First-principles data

DFT (PBEsol) run on zinc-blende GaSb (space group F-43m), interstitial Mg, charge +2 (remark: the host's gap nearly or wholly closes in this functional) finished: diagonal element of the isotropic on-site force-constant matrix of Mg = 3.6 eV/Å²
r2SCAN+rVV10 run on SiO2 glass with six Si atoms per OH group (represented by Si36O75H6), reaction Si-O + HBr → Si-Br + H-O of one molecule with one Si-O bond, 3 typical bonds, averaged (remark: barely checked against measurements; the glass is a bond-switching model; probably about 0.2 eV too low, to judge by coupled cluster on molecules; at some sites the attacked bond doesn't fully break; at some sites a higher saddle may lie on the way) finished: ΔE‡ (relative to the separated gas molecule and glass) = 1.78 eV, E_a (from the molecule's lowest state next to the bond) = 1.74 eV
BEEF-vdW on rev-vdW-DF2 geometries run on pristine Co(0001), ordered monolayer of the alcohol C10H5F17O (R-OH → RO* + ½ H2, R = 1H,1H,2H,2H-perfluorodecyl), surface density 3.81 molecules per nm², 2 in each cell (remark: not checked against measurements) finished: energy of reaction per attached molecule starting from the unfunctionalised substrate and the gas (negative if downhill) = -1.23 eV, work function of the bare surface = 5.14 eV
DFT (r2SCAN) run on CdTe (F-43m) with Sb on 6.25% of the Te sites (9.0×10²⁰ cm⁻³), periodic array of neutral dopants, at the undoped r2SCAN+rVV10 lattice (remark: not checked against measurements) finished: average linear lattice strain if the cell were allowed to relax = -0.068 %, lattice strain Δa/a_0 normalised by the number of dopant atoms per unit volume = -0.75 Å³, theoretical energy gap change attributable purely to doping-induced lattice strain = 0.007 eV
B3LYP-D4/C-PCM run on third transition state in the aqueous cleavage of the Si-N bond of Si(NH2)2F-NHSiH3 (a cluster model of silicon nitride) by HF2⁻ with NH4⁺, 3 further explicit waters, etchant at 1 mol/L, its parts already together, associative path; at this point: Si-O forms finished: magnitude of the unstable-mode frequency = 82 1/cm
r2SCAN+rVV10 run on Sn(NMe2)4 adsorbed on GaN(0001), with NH2 on three in four of the top Ga atoms and NH3 on the rest, coverage 0.95 per nm², intact (remark: the slab has an unscreened polarization field) finished: Bader net charge on the adsorbed molecule or its fragments = 0.00 e, adsorbate-induced shift of the vacuum level = -0.19 eV
r2SCAN+rVV10 run on hydrogen-terminated silicon (100)-(2×1) with one hydrogen atom at each end of every dimer, band of the bend of SiH bonded to three Si (2 modes per cell) at the reacting site before the step Si-H* + B2H6 → Si-B2H5* + H2, 1.2 nm² supercell finished: intensity-weighted centroid of the harmonic frequencies = 619 1/cm, harmonic frequency with H replaced by D = 458 1/cm
r2SCAN+rVV10//rev-vdW-DF2 run on SiH4 adsorbed on Si-terminated Mo3Si(110) precovered with 3.7 N(CH3)2 per nm², 1.35 nm² cell (remark: the same calculation in rev-vdW-DF2 missed its lab check on clean surfaces; the search may have missed a lower arrangement of the layer) finished: E_ads (negative if bound) = -1.21 eV, adsorption energy relative to that on the clean surface (positive = destabilized) = 0.32 eV
DFT (r2SCAN) run on amorphous Ga-Zn oxide (Ga:Zn = 1:2), Zn atom (bonded to 3 O and 1 H; to 4 O without the defect; 1.91 Å from the defect) at an O vacancy holding one H (charge +1; as H on metal; the missing O was bonded to 2 Ga and 1 Zn; nearest metals Ga at 2.1 Å, Zn at 2.3 Å, Ga at 2.4 Å, Ga at 3.0 Å and Zn at 3.2 Å) (remark: not checked against measurements; a learned potential made the glass; includes a lasting rearrangement of the glass; without the cell's charged background, about 0.2 eV higher per unit of positive charge; with the core hole its sign may differ) finished: initial-state Zn 1s core-level binding energy shift relative to the Zn average in the defect-free film = 0.71 eV, initial-state Zn 1s core-level shift (CLS) from the same atom's binding energy in the pristine structure = 0.51 eV
DD-r2SCAN run on bixbyite In2O3 (space group #206), N_{O} center, M_tot = 0 μ_B at q = +5, M_tot = 1 μ_B at q = +4 (remark: it has rearranged away from the named sites; an unsure charge correction; the same atoms are lower as another defect; the host also self-traps holes; such values missed their lab check) finished: vertical photoionisation energy for hole release from charge state +5 = 2.00 eV
r2SCAN-D4/SMD//B3LYP-D4 with no outer waters run on aqueous conversion of [Au(C2H4NO2)2]⁺ (square planar, singlet, ligand bound by 2 amine N and 2 carboxyl O) to [Au(C2H4NO2)(C2H5NO2)(OH)]⁺ (square planar, singlet, ligand bound by 2 amine N and 1 carboxyl O, protonated at carboxyl O), balanced by liquid water; ligand, in any protonation state: glycinate (remark: not checked against measurements) finished: standard Gibbs free energy change at 25 °C = 28.0 kJ mol⁻¹
ωB97M-V with measured sublimation enthalpies and rev-vdW-DF2's formation energy of the solid run on reaction TaH3Cp2(g) + 4 SiHCl3(g) + 13/6 H2(g) → TaSi2(s) + 10/3 CH3CCH(g) + 2 SiCl2(g) + 8 HCl(g) (remark: this method missed its lab check) finished: reaction enthalpy at 298 K = 12.57 eV